First-principles data

Calculations on Cu2PbTeS2 in Cmc2_1, #36 with r²SCAN yield a crystallographic density D_x of 6.14 g cm⁻³, an E_hull (compound itself excluded from the hull) of 93 meV per atom, a cohesive energy of the solid of 3.39 eV/atom and an electronic density of states at the Fermi level N(E_F) of 0.79 per eV per atom.